Calculated properties

formula & system & theory & remark & result \\
\hline
NiSi deposited by thermal ALD on Ni/Si-terminated NiSi(010) (axes b < a < c), Ni(CH2CHCH2)2 then Si2H6 & doses: 10 Pa for 2 s then 100 Pa for 10 s, with 5 s purges & a mean-field microkinetic model on r2SCAN+rVV10//rev-vdW-DF2 (worse than guessing on published processes) & this model missed its lab check; growth from the precursor alone may be false; the precursor already loosens a ligand as it lands; the model has no sink for the precursor's carbon, so any that stays limits growth; saturation is unsure, as dense layers rebuild the surface; self-limited growth, off the film's composition; the cycles swing, perhaps falsely, and their mean is taken & net GPC (Ni, 100 °C) 3.3 atoms/nm²; net GPC (Si, 100 °C) 6.5 atoms/nm² \\
Ni(iPr-dad)2/CH3OH thermal ALD of Ni on Ni(111) & doses: 10 Pa for 2 s then 100 Pa for 10 s, with 5 s purges, iPr-dad: 1,4-diisopropyl-1,4-diazabutadiene & a mean-field microkinetic model on RPBE//rev-vdW-DF2 (worse than guessing on published processes) & this model missed its lab check; the model has no sink for the precursor's carbon, so any that stays limits growth; no growth of Ni; that may be false, as this functional puts deposition too far uphill & net GPC (Ni, 100 °C) 0.00 atoms/nm²; net GPC (Ni, 200 °C) 0.00 atoms/nm²; net GPC (Ni, 300 °C) 0.00 atoms/nm²; net GPC (Ni, 400 °C) 0.00 atoms/nm² \\